First-principles data

the water-solvated [Cu(CH₂N₅)₂(H₂O)₃] complex (square pyramidal, doublet, ligand bound by 2 ring N; ligand, in any protonation state: 5-aminotetrazolate) was studied in B3LYP-D4/C-PCM with no outer waters, where its bond length from Cu to the ligand's ring N equals 1.959 Å, its shortest bond length from Cu to water equals 2.062 Å and its longest bond length from Cu to water equals 2.281 Å.
[Cu(CH₂N₅)₂]⁻ dissolved in water (linear, singlet, ligand bound by 2 ring N; ligand, in any protonation state: 5-aminotetrazolate) was studied in B3LYP-D4/C-PCM with no outer waters, where its bond length from Cu to the ligand's ring N equals 1.882 Å.